Calculated properties

PBE0 gives RbSc2TaO6 (R-3, No. 148) a volume of 17.3 Å³ per atom.